At the r2SCAN+rVV10 level, Mg2VSe4F (space group P21/m) shows a calculated bandgap of 0.00 eV.
At the the RPA on two polymorphs (on r2SCAN's orbitals) level, iridium monoboride (space group I4$_1$md, No. 109) shows a random-phase approximation (RPA) energy referenced to the alternative crystal structure of 17 meV atom⁻¹.
At the hybrid DFT (HSE06) level, Li$_2$B$_3$O$_4$N (space group I-4m2, No. 119) shows a calculated bandgap of 6.93 eV.
At the r2SCAN+rVV10 level, Pt$_2$TeSe$_4$ (space group Fd-3m, No. 227) shows a calculated density of 8.02 g cm⁻³, an energy relative to competing phases of 301 meV atom⁻¹, a cohesion energy of 3.73 eV atom⁻¹ and a total DOS at the Fermi energy of 0.80 per eV per atom.